DFT results

Calculations on Sn$_4$PdIr$_3$La$_2$ (P$\bar{4}$m2) with r2SCAN meta-GGA yield a plasma frequency ω$_p$ of 3.77 eV, a root-mean-square Fermi velocity of 4.47 ×10⁵ m/s, a ρ$_0$ × λ of 16.3 ×10⁻¹⁶ Ω m², a min. plasma freq. of 2.15 eV, a maximum plasma energy ħω_p of 4.36 eV and a ρλ along the most favorable axis of 12.5 ×10⁻¹⁶ Ω m².
Calculations on C$_3$H$_9$NOSi (P2$_1$/c) with r2SCAN+rVV10 yield a nearest-neighbour bond length d(H–C) of 1.09 Å, a nearest-neighbour bond length d(N–C) of 1.28 Å, a nearest-neighbour bond length d(N–O) of 1.43 Å and a nearest-neighbour bond length d(H–Si) of 1.48 Å.
With r2SCAN meta-GGA, we obtain for Ni$_3$Sc$_2$B$_6$ (Cmmm) a mean Bader basin volume V$_{Bader}$ of Sc of 9.6 Å^3, a mean Bader basin volume V$_{Bader}$ of Ni of 11.1 Å^3 and a mean Bader basin volume V$_{Bader}$ of B of 8.8 Å^3.
Calculations on Al$_2$TiSi (I4/mmm) with r2SCAN meta-GGA yield an E$_{form}$ of -0.41 eV per atom.
Calculations on ZnNa$_2$Ge$_2$S$_6$ (Cc) with r2SCAN meta-GGA yield a hole effective mass at 8 degrees from the direction perpendicular to the ab plane of 1.5 m_e, a hole effective mass along b of 1.8 m_e and a hole band mass in a direction inclined at 8° to [100] of 3.6 m_e.
With r2SCAN meta-GGA, we obtain for BaInGaF6 (P3m1) a C$_{11}$ of 87.5 GPa, a C$_{12}$ of 46.8 GPa, a C$_{13}$ of 29.2 GPa, a C$_{33}$ of 54.7 GPa, a C$_{44}$ of 19.5 GPa and a C$_{14}$ of -1.5 GPa.
With r2SCAN meta-GGA, we obtain for Pd$_8$Nb$_2$Ge (Immm) an interband ε$_2$ at 3 eV of 22 and an interband ε$_2$ at 5 eV of 8.6.
With r2SCAN meta-GGA, we obtain for Rh$_3$Mn$_3$ScP$_4$ (P$\bar{6}$m2) a K$_0$ of 140 GPa.
With r2SCAN meta-GGA, we obtain for SrH$_2$BrF$_8$ (P$\bar{1}$) an effective mass of electrons in the [101] direction of 14 m_e.
Calculations on PaY$_3$Li$_3$S$_8$ (R$\bar{3}$m) with r2SCAN meta-GGA yield a fully spin-polarised energy range at the top of the valence band of 2.25 eV and an opposite-spin CBM relative to the overall CBM of 0.09 eV.
Calculations on Zn$_2$Pt$_2$Hf (Fddd) with r2SCAN meta-GGA yield a 400–700 nm absorption cross section per volume of a sphere in water in the small-particle limit of 12 μm²/μm³ and a 700–1350 nm absorption cross section per volume of a sphere in water in the small-particle limit of 3.3 μm²/μm³.
Calculations on AlHf$_3$Sc$_2$ (Cmmm) with r2SCAN meta-GGA yield an average Sc Bader charge of 1.18 e, an average Hf Bader charge of -0.34 e and an average Al Bader charge of -1.34 e.
With r2SCAN meta-GGA, we obtain for SnAg$_{15}$Mg$_4$ (P4/mmm) a worst-axis ρ$_{0λ}$ of 12.3 ×10⁻¹⁶ Ω m².
With r2SCAN+rVV10, we obtain for C8HF7N2 (P32) an effective electron mass in the c direction of 4.0 m_e.
With r2SCAN+rVV10, we obtain for C$_{12}$H$_4$Cl$_3$O$_5$S$_5$ (P$\bar{1}$) a nearest-neighbour bond length d(C–H) of 1.08 Å, a nearest-neighbour bond length d(C–O) of 1.21 Å, a C–C nearest-neighbor distance of 1.34 Å, a nearest-neighbour bond length d(O–S) of 1.44 Å, a nearest-neighbour bond length d(C–Cl) of 1.69 Å and a nearest-neighbour bond length d(C–S) of 1.71 Å.
Calculations on ZrAgKSe$_3$ (Cmcm) with r2SCAN+rVV10 yield a band center ε_4p − E$_{VBM}$ of occupied Se states of -2.88 eV.